{"formula": "LaRuBiO6", "sg": "P312", "xc": "MACE-MPA-0 (machine-learned potential)", "atomic volume [Å³ per atom]": 15.1}
{"formula": "Li2TeI3Br3", "sg": "Cm", "xc": "LDA", "maximum zone-centre phonon frequency ω_max of the modelled cell [cm-1]": 285.4, "excess enthalpy over a mechanical mixture of P-31m Li2TeI6 and P-31m Li2TeBr6 [meV/atom]": 8.778}
{"formula": "InGaZnO4", "sg": "R3m", "case": "at 10 GPa", "xc": "PBEsol", "atomic volume [Å³ per atom]": 11.1}
{"formula": "monoclinic ZrTiTe4", "sg": "P2/m", "xc": "LDA", "atomic volume [Å³ per atom]": 27.0}
{"formula": "Sr2SnO4", "sg": "Cmce", "case": "at 10 GPa", "xc": "PBEsol", "atomic volume [Å³ per atom]": 13.7}
{"formula": "monoclinic Sr2MgIn3", "sg": "Cm", "xc": "r2SCAN", "DOS near E_F (about ±0.2 eV) [states/eV per atom]": 0.371, "direction-averaged ω_p [eV]": 3.071, "(ρλ)_avg over directions [10⁻¹⁶ Ω m²]": 29.68}
{"formula": "tetragonal Ti2ZnGa", "sg": "P4/mmm", "xc": "HSEsol", "lowest zone-centre optic mode frequency (negative when imaginary) [cm-1]": 165.3}
{"formula": "Zr3VC4", "sg": "Cmmm", "xc": "BLYP", "atomic volume [Å³ per atom]": 12.5}
{"formula": "rhombohedral NbGaCl6", "sg": "R-3", "xc": "HSE06", "calculated E_g [eV]": 1.93}
{"formula": "hexagonal MnGa2Al6", "sg": "P-62m", "xc": "PET-OMat-S (machine-learned potential)", "E_f [eV/atom]": -0.09}
{"formula": "PdAu5", "sg": "Cmmm", "case": "on the lattice of NiAu5", "xc": "r2SCAN", "DOS near E_F (about ±0.2 eV) [states/eV per atom]": 0.292}
{"formula": "tetragonal WMoRu", "sg": "P4/nmm", "xc": "HSE06", "calculated E_g [eV]": 0.00}
{"formula": "monoclinic Sr2CaPbTe4", "sg": "P2/m", "xc": "HISS+SOC", "calculated E_g [eV]": 2.34}
{"formula": "tetragonal La3Ga", "sg": "I4/mmm", "xc": "PET-OMAD-S (machine-learned potential)", "second-order elastic constant C44 [GPa]": 13.63, "Poisson's ratio (Voigt–Reuss–Hill average)": 0.325, "longitudinal acoustic velocity (polycrystalline average) [km/s]": 2.990, "speed of sound (shear waves, polycrystal) [km/s]": 1.521, "Debye temperature (elastic) [K]": 166.8}
{"formula": "orthorhombic In4SbAs5", "sg": "Imm2", "xc": "SG4", "atomic volume [Å³ per atom]": 29.2}
{"formula": "2H-AuAlO2", "xc": "vdW-DF2", "calculated smallest valence-to-conduction band gap at the same k-point [eV]": 1.944}
{"formula": "L12-ordered Au3Cu", "case": "-4.5% [111] uniaxial strain, lateral dimensions fixed", "xc": "PET-OMAD-S (machine-learned potential)", "E_strained − E_unstrained [meV/atom]": 25.03, "uniaxial stress (tension positive) [GPa]": -12.51}
{"formula": "KNa2As", "sg": "Fm-3m", "xc": "HSE06", "calculated smallest valence-to-conduction band gap at the same k-point [eV]": 1.219, "harmonic mean of the directional hole effective masses [m0]": 0.286, "VRH shear modulus G [GPa]": 14.59, "isotropic Young's modulus in the Voigt–Reuss–Hill (VRH) scheme [GPa]": 36.42, "second-order elastic constant C11 [GPa]": 40.22, "second-order elastic constant C12 [GPa]": 15.96}
{"formula": "trigonal Au2ZrCl6", "sg": "P-3m1", "xc": "r2SCAN", "remark": "doubtful", "electron band mass [m0]": 0.43}
{"formula": "hexagonal Sc3CoAl3Ga2", "sg": "P-62m", "xc": "PBEsol", "room-temperature resistivity [micro-ohm cm]": 31.1}
{"formula": "β-aluminum titanate", "sg": "Cmcm", "xc": "HSE06", "calculated E_g [eV]": 4.75}
{"formula": "ilmenite-type zinc metastannate", "sg": "R-3", "case": "+3.6% [0001] uniaxial strain, lateral dimensions fixed", "xc": "optB88-vdW", "E_strained − E_unstrained [meV/atom]": 8.751, "uniaxial stress (tension positive) [GPa]": 6.763}
{"formula": "trigonal InAl3P3Sb", "sg": "P3m1", "case": "in the InGa3P3Sb lattice", "xc": "GW (G0W0 from r2SCAN)", "calculated E_g [eV]": 1.32}
{"formula": "trigonal In4Al2PSb5", "sg": "P3m1", "case": "+1.5% isotropic strain within the (0001) plane", "xc": "PET-OMat-S (machine-learned potential)", "E_strained − E_unstrained [meV/atom]": 3.979, "avg. in-plane stress (+ = tension) [GPa]": 1.292}